Simulation summary

Q: What does PET-OMat-S (machine-learned potential) give for AlGaPSb (space group R3m, No. 160)?
A: The lowest optical phonon at the zone centre (negative if imaginary) is 66.62 cm⁻¹.

Q: What does LDA give for MoTaS₄ (space group Pmmn, No. 59)?
A: The lowest optical phonon at the zone centre (negative if imaginary) is 27.33 cm⁻¹.

Q: What does PET-OMat-S+D3(BJ) (machine-learned potential) give for Bi2InSbTe6 (space group Pm)?
A: The lowest optical phonon at the zone centre (negative if imaginary) is 40.98 cm⁻¹.

Q: What does PET-MAD-S 1.6 (machine-learned potential) give for Ga₅AsSb₄ (space group I4̄m2, No. 119)?
A: The lowest optical phonon at the zone centre (negative if imaginary) is 49.55 cm⁻¹.

Task: estimate the PET-MAD-S 1.6 (machine-learned potential) result for Zr₃CN₂ (space group P3̄m1, No. 164).
Answer: lowest optical phonon at the zone centre (negative if imaginary) 129.6 cm⁻¹

Task: estimate the LDA result for ZnHgSSe (space group R3m, No. 160).
Answer: lowest optical phonon at the zone centre (negative if imaginary) 31.33 cm⁻¹

Task: estimate the Stillinger-Weber (force field) result for Zn₅SeTe₄ (space group Imm2, No. 44).
Answer: lowest optical phonon at the zone centre (negative if imaginary) 51.83 cm⁻¹

Q: What does MEAM (force field) give for NiFeMn₂ (space group P4/mmm, No. 123)?
A: The lowest optical phonon at the zone centre (negative if imaginary) is 179.3 cm⁻¹.

Q: What does vdW-DF-cx give for Mo2Re (space group Fmmm)?
A: The lowest optical phonon at the zone centre (negative if imaginary) is 106.7 cm⁻¹.

Task: estimate the LDA result for Al₂Ga₂InAs₅ (space group Imm2, No. 44).
Answer: lowest optical phonon at the zone centre (negative if imaginary) 50.38 cm⁻¹

Task: estimate the PBE+D3(BJ) result for NiClI (space group R3m, No. 160).
Answer: lowest optical phonon at the zone centre (negative if imaginary) 110.4 cm⁻¹

Task: estimate the PET-OMAD-S (machine-learned potential) result for Pb₄S₂SeTe (space group R3m, No. 160).
Answer: lowest optical phonon at the zone centre (negative if imaginary) 34.03 cm⁻¹